Task: estimate the r²SCAN result for Pt₂Rh₃V₃ in Pmmm, No. 47.
Answer: EFG Vzz (Pt) -4.75 ×10²¹ V/m² and ηQ(Pt) 0.69